Computed values

| Compound | Symmetry | System | Theory | Computed minimum direct band gap [eV] |
|---|---|---|---|---|
| MgCdSSe | P3m1 | +3% biaxial strain in the (0001) plane | M05-2X | 4.527 |
| Cs2CoS2F | No. 164 | - | ωB97X | 6.861 |
| SrCaCdS3 | No. 15 | - | M08-HX | 5.640 |
| KrCl2 | P42/mnm | - | HSE06 | 4.593 |
| KMgBN2 | No. 119 | - | PBEsol | 1.407 |
| K2TaSCl5 | I4mm | on the lattice of Rb2TaSCl5 | DD-RSH-CAM | 5.020 |
| CaSc2O4 | No. 63 | - | DD-PBE0+SOC | 5.325 |
| Ga2BP3 | P3m1 | +2.4% uniaxial strain along [0001], other dimensions held | evGW0@r2SCAN | 1.879 |
| In3P2As | No. 119 | - | HSE06 | 1.019 |
| Sc2PbTiO6 | No. 146 | +1.2% biaxial strain in the (0001) plane | LDA+U | 2.745 |
| IrSb3 | No. 204 | -2.4% biaxial strain in the (111) plane | HSE06 | 0.744 |
| Cs2SeF2Cl4 | No. 139 | +0.75% uniaxial strain along [110] | r2SCAN | 3.056 |